DFT results

Mn$_{2}$FeSbO$_{6}$ (#14) | r2SCAN+U | average Mn Bader charge: 1.54 e | average Fe Bader charge: 1.96 e | average Sb Bader charge: 3.04 e | average O Bader charge: -1.35 e
YFe2Al3 (Cmcm) | r²SCAN | average Y Bader charge: 1.59 e | average Fe Bader charge: -1.97 e | average Al Bader charge: 0.78 e
NiTiSnS$_{3}$ (#11) | r²SCAN | average Ni Bader charge: 0.22 e | average Ti Bader charge: 1.80 e | average Sn Bader charge: 0.97 e | average S Bader charge: -1.00 e
Hf2Mo3Cr (R-3m) | r²SCAN | average Hf Bader charge: 1.35 e | average Mo Bader charge: -0.85 e | average Cr Bader charge: -0.14 e
CuMnP$_{2}$Se$_{6}$ (#5) | r2SCAN+rVV10 | average Cu Bader charge: 0.56 e | average Mn Bader charge: 1.17 e | average P Bader charge: 0.41 e | average Se Bader charge: -0.42 e
Li$_{6}$Y(BO$_{3}$)$_{3}$ (LYBO) (#14) | r²SCAN | average Li Bader charge: 0.90 e | average Y Bader charge: 2.29 e | average B Bader charge: 2.40 e | average O Bader charge: -1.65 e
SrLa$_{5}$Al$_{3}$ (#193) | r²SCAN | average Sr Bader charge: 1.12 e | average La Bader charge: 0.83 e | average Al Bader charge: -1.76 e
Ba$_{2}$Zn$_{2}$ClF$_{7}$ (#11) | r²SCAN | average Ba Bader charge: 1.73 e | average Zn Bader charge: 1.47 e | average Cl Bader charge: -0.74 e | average F Bader charge: -0.81 e
RhIrSb$_{6}$ (#12) | r2SCAN+rVV10 | average Rh Bader charge: -0.61 e | average Ir Bader charge: -0.88 e | average Sb Bader charge: 0.25 e
Ag$_{2}$CuSn (#216) | r²SCAN | average Ag Bader charge: -0.10 e | average Cu Bader charge: 0.01 e | average Sn Bader charge: 0.19 e
Sc$_{2}$Fe$_{3}$Ga (#166) | r²SCAN | average Sc Bader charge: 1.43 e | average Fe Bader charge: -0.67 e | average Ga Bader charge: -0.84 e
Ba$_{8}$Sb$_{5}$H (#82) | r2SCAN+rVV10 | average Ba Bader charge: 1.26 e | average Sb Bader charge: -1.86 e | average H Bader charge: -0.80 e
CoPO$_{4}$ (cobalt(III) phosphate) (#29) | r2SCAN+U | average Co Bader charge: 1.79 e | average P Bader charge: 3.89 e | average O Bader charge: -1.42 e
Cs$_{2}$Cu$_{3}$AcF$_{12}$ (#166) | r²SCAN | average Cs Bader charge: 0.94 e | average Cu Bader charge: 1.55 e | average Ac Bader charge: 2.51 e | average F Bader charge: -0.75 e
C$_{7}$H$_{6}$O$_{3}$S (#14) | r2SCAN+rVV10 | average C Bader charge: 0.38 e | average H Bader charge: 0.09 e | average O Bader charge: -1.16 e | average S Bader charge: 0.30 e
BaNi$_{8}$P$_{4}$ (#87) | r²SCAN | average Ba Bader charge: 1.31 e | average Ni Bader charge: 0.10 e | average P Bader charge: -0.52 e
Au$_{6}$AlGe (#139) | r²SCAN | average Au Bader charge: -0.39 e | average Al Bader charge: 1.79 e | average Ge Bader charge: 0.53 e
TaNb$_{4}$V (#123) | r²SCAN | average Ta Bader charge: -0.10 e | average Nb Bader charge: -0.01 e | average V Bader charge: 0.14 e
bobjonesite (VO(SO$_{4}$)·3H$_{2}$O) | r2SCAN+U+rVV10 | average V Bader charge: 2.16 e | average H Bader charge: 0.65 e | average S Bader charge: 4.10 e | average O Bader charge: -1.27 e
La$_{3}$Co$_{4}$Ni$_{2}$ (#12) | r²SCAN | average La Bader charge: 1.40 e | average Co Bader charge: -0.63 e | average Ni Bader charge: -0.84 e
langbeinite-type Rb$_{2}$Cd$_{2}$Be$_{3}$F$_{12}$ | r²SCAN | average Rb Bader charge: 0.93 e | average Cd Bader charge: 1.55 e | average Be Bader charge: 1.78 e | average F Bader charge: -0.86 e
RuC$_{4}$O$_{4}$ (ruthenium tetracarbonyl) (#72) | r2SCAN+rVV10 | average Ru Bader charge: 0.69 e | average C Bader charge: 1.00 e | average O Bader charge: -1.17 e
K$_{2}$CaCu$_{2}$Br$_{6}$ (#12) | r2SCAN+rVV10 | average K Bader charge: 0.87 e | average Ca Bader charge: 1.55 e | average Cu Bader charge: 0.50 e | average Br Bader charge: -0.71 e
Ti$_{3}$Nb$_{2}$Ga (#164) | r²SCAN | average Ti Bader charge: 0.87 e | average Nb Bader charge: -0.70 e | average Ga Bader charge: -1.21 e
C$_{6}$H$_{9}$NO$_{4}$ (#19) | r2SCAN+rVV10 | average C Bader charge: 0.66 e | average H Bader charge: 0.24 e | average O Bader charge: -1.20 e | average N Bader charge: -1.31 e
CaNiPdO4 (Imma) | r2SCAN+U | average Ca Bader charge: 1.57 e | average Ni Bader charge: 1.31 e | average Pd Bader charge: 1.47 e | average O Bader charge: -1.09 e
Ba$_{3}$SrIn (#51) | r²SCAN | average Ba Bader charge: 0.78 e | average Sr Bader charge: -0.43 e | average In Bader charge: -1.91 e
V3PtC (Imma) | r²SCAN | average V Bader charge: 1.29 e | average Pt Bader charge: -1.87 e | average C Bader charge: -1.99 e
HfMn6Ga6 (Imm2) | r²SCAN | average Hf Bader charge: 1.52 e | average Mn Bader charge: 0.15 e | average Ga Bader charge: -0.40 e
K$_{2}$Na(NH$_{2}$)$_{3}$ (#84) | r²SCAN | average K Bader charge: 0.82 e | average Na Bader charge: 0.85 e | average N Bader charge: -1.37 e | average H Bader charge: 0.27 e
Zr$_{2}$IrAl (#11) | r²SCAN | average Zr Bader charge: 1.45 e | average Ir Bader charge: -3.02 e | average Al Bader charge: 0.12 e
Ca$_{2}$In$_{8}$Al (#123) | r²SCAN | average Ca Bader charge: 1.31 e | average In Bader charge: -0.39 e | average Al Bader charge: 0.48 e